Simulation summary

Task: estimate the PET-MAD-S 1.6 (machine-learned potential) result for YHf2Zr (Pmm2, no. 25) (+2.4% uniaxial strain parallel to [001]).
Answer: elastic strain energy 4.940 meV/atom and applied uniaxial stress (σ > 0 for tension) 2.556 GPa

Q: What does r2SCAN give for vacancy-ordered double perovskite cesium hexaiodostannate(IV) (-2% (001) biaxial strain)?
A: The elastic strain energy is 2.011 meV/atom and the average in-plane normal stress (+ tensile, − compressive) is -0.355 GPa.

Task: estimate the PET-MAD-S 1.6 (machine-learned potential) result for RbNb2O5 (Cmmm, no. 65) ((001) in-plane biaxial strain of -2.25%, no out-of-plane cell relaxation).
Answer: elastic strain energy 17.10 meV/atom and average in-plane normal stress (+ tensile, − compressive) -10.05 GPa

Q: What does PET-OMat-S (machine-learned potential) give for Cd3Hg3Zn2Se8 (Cmm2, no. 35) (+1.6% (001) biaxial strain)?
A: The elastic strain energy is 2.067 meV/atom and the average in-plane normal stress (+ tensile, − compressive) is 0.728 GPa.

Q: What does PBE give for Ge2SiN4 (I-42d, no. 122) ((001) in-plane biaxial strain of +2%, no out-of-plane cell relaxation)?
A: The elastic strain energy is 11.81 meV/atom and the average in-plane normal stress (+ tensile, − compressive) is 8.446 GPa.

Q: What does SevenNet-l3i5 (machine-learned potential) give for tetragonal Ruddlesden–Popper La4310 (+1.5% strain along the [001] axis, no transverse cell relaxation)?
A: The elastic strain energy is 1.810 meV/atom and the applied uniaxial stress (σ > 0 for tension) is 3.066 GPa.

Q: What does PBE give for AlInN2 (R-3m) (+2.25% uniaxial strain along [0001])?
A: The elastic strain energy is 6.995 meV/atom and the applied uniaxial stress (σ > 0 for tension) is 9.176 GPa.

Q: What does PBE give for hafnium titanate (Pc, no. 7) (+0.5% uniaxial strain parallel to [100])?
A: The elastic strain energy is 0.186 meV/atom and the applied uniaxial stress (σ > 0 for tension) is 1.284 GPa.